Formula, Symmetry, Functional, Result
CaPtO3, Cmcm, DFT (r2SCAN), mean Bader charge (Ca) 1.59 e; mean Bader charge (Pt) 1.55 e; mean Bader charge (O) -1.05 e
Cs4Rb2Zn2O5, C2/m, DFT (r2SCAN), mean Bader charge (Cs) 0.78 e; mean Bader charge (Rb) 0.80 e; mean Bader charge (Zn) 1.07 e; mean Bader charge (O) -1.37 e
TlAsClF3, "P-1, triclinic", DFT (r2SCAN), mean Bader charge (Tl) 0.84 e; mean Bader charge (As) 2.00 e; mean Bader charge (Cl) -0.70 e; mean Bader charge (F) -0.71 e
Rb3LiMn2Cl8, "P-3m1, trigonal", r2SCAN+U+rVV10, mean Bader charge (Rb) 0.88 e; mean Bader charge (Li) 0.92 e; mean Bader charge (Mn) 1.40 e; mean Bader charge (Cl) -0.79 e
Zn3In5, "Cmmm, orthorhombic", DFT (r2SCAN), mean Bader charge (Zn) -0.06 e; mean Bader charge (In) 0.04 e
La2SeS, Pmmn, r2SCAN+rVV10, mean Bader charge (La) 1.55 e; mean Bader charge (Se) -1.51 e; mean Bader charge (S) -1.60 e
Na2Al2Sb3, P21/c, r2SCAN+rVV10, mean Bader charge (Na) 0.84 e; mean Bader charge (Al) 1.68 e; mean Bader charge (Sb) -1.68 e
WMo, Cm, DFT (r2SCAN), mean Bader charge (W) -0.08 e; mean Bader charge (Mo) 0.08 e
Nb4Pt5Ge5, "I-4, tetragonal", DFT (r2SCAN), mean Bader charge (Nb) 1.54 e; mean Bader charge (Pt) -1.37 e; mean Bader charge (Ge) 0.14 e
La2ZnIn3, Pmm2, DFT (r2SCAN), mean Bader charge (La) 1.33 e; mean Bader charge (Zn) -0.52 e; mean Bader charge (In) -0.71 e
BiAsTe3, "P21/m, monoclinic", r2SCAN+rVV10, mean Bader charge (Bi) 0.76 e; mean Bader charge (As) 0.25 e; mean Bader charge (Te) -0.33 e
Cs4P2Se9, C2/c, r2SCAN+rVV10, mean Bader charge (Cs) 0.80 e; mean Bader charge (P) 0.53 e; mean Bader charge (Se) -0.47 e